Computed values

PBEsol on HSE06 geometries gives interstitial O (charge -2; 0.6 Å into the amorphous Al2O3 from the interface; nearest its centre are O at 0.0 Å, Al at 1.8 Å and Al at 1.9 Å) in a stack of Al2O3 on InGaZn4O7 (both amorphous) (remark: atoms' shifts narrowly missed their lab check; one small model of the interface; includes a wider rearrangement of the stack) an initial-state In 3d binding energy shift due to the defect, for a single atom 2.9 Å from the defect centre of -0.57 eV, a defect-induced O 1s XPS binding energy shift in the initial-state approximation for the one atom of the lower-valued of 2 types located 3.0 Å from the center of the defect of -0.86 eV, an initial-state contribution to the defect-induced O 1s binding-energy shift ΔEB of an individual atom 3.0 Å from the defect center (algebraically higher of 2 distinct shifts at that distance) of -0.54 eV and an initial-state Zn 2p binding energy shift due to the defect, for a single atom 3.1 Å from the defect centre of -0.41 eV.
r2SCAN ΔSCF on r2SCAN+rVV10 geometries gives a C atom (bonded to 2 H, N and C; one of 4 alike) of intact adsorbed Hf(NEtMe)4 on amorphous SiO2 with a surface fluorine density of 4.1 nm⁻² (coverage 0.69 per nm²) (remark: not checked against measurements; one small patch, and a learned potential made the glass; the surface is metastable, as it has a lower form) a shift in C 1s core binding energy relative to carbon attached to 2 H, N and another C in Hf(NMeEt)4 gas of 0.49 eV, a ΔEIS(C 1s) relative to C bonded to 2 H, N and C in gaseous Hf(NEtMe)4 of 1.02 eV and a C 1s final-state shift ΔEfs, referenced to C bonded to 2 H, N and C in the free Hf(NEtMe)4 molecule of -0.53 eV.
rev-vdW-DF2 gives CF3CCHC(CF3)O adsorbed on the Al/Cu-terminated (101) surface of θ-CuAl2 a minimum adsorbate–surface O–Al distance of 1.88 Å, a minimum adsorbate–surface C–Al distance of 2.01 Å, a minimum adsorbate–surface C–Cu distance of 2.09 Å, an intra-adsorbate O–C bond length of 1.39 Å, a maximum C-C bond length within the adsorbate of 1.50 Å and a d_max(C-F) within the adsorbate of 1.39 Å.
PBE0-D3(BJ)//ωB97X-D3(BJ) predicts that an intermediate of the gas-phase ligand exchange Mo((CH3)3CN)2(N(CH3)2)2 + AlH3 → MoH((CH3)3CN)2(N(CH3)2) + AlH2(N(CH3)2) (singlet, with both the old and the new bonds) (remark: not checked against measurements) has an enthalpy change from the free reactants at 298 K of -148.6 kJ/mol.
PBEsol on HSE06 geometries predicts that the (Sc_Hf–Ta_Hf) defect complex in HfZrO4 (Pc, no. 7) (polar orthorhombic phase, Hf and Zr in alternate (001) planes, charge -1, spin 1/2, about C1 symmetry, nucleus: Sc with 7 O at 2.07 to 2.39 Å, part of the defect, 3.52 Å from the atom with the most spin) has a net spin within the atom's Voronoi cell of 0.003 electrons.
rev-vdW-DF2 predicts that the surface reaction CH2CN_ads → CHCN_ads + H_ads on CoSi2(110), Co/Si termination (remark: this method missed its lab check) has an intrinsic activation energy of the surface step, from the adsorbed reactant of 0.67 eV.
LAK on r2SCAN geometries predicts that an H atom (neighbours Ga at 1.57 Å (which has 3 O), Zn at 2.23 Å (2 O); nearest O at 2.60 and 2.63 Å) at an O vacancy holding one H (charge -1; as H on metal; the missing O was bonded to 2 Ga and 1 Zn; nearest metals Zn at 1.6 Å, Ga at 1.7 Å, Ga at 1.9 Å, Ga at 3.2 Å and Ga at 3.2 Å) in In-Ga-Zn oxide (amorphous, 1:4:1 metal atomic ratio) (remark: such values missed their lab check, which had only other elements; a learned potential made the glass; metals trap two of the electrons, and in HSE06 such forms are almost never as stable as charge +1) has a ²H NMR quadrupolar coupling parameter C_Q of 0.074 MHz and a ηQ of 0.07.
DD-RSH-CAM predicts that In_Zn in MgZn3Se4 (P-43m, no. 215) (an ordered alloy) (remark: a lower state may be missing; this method missed its lab check) has a transition level (+/−) above Ev of 3.21 eV and a transition level (+/−) below Ec of 0.17 eV.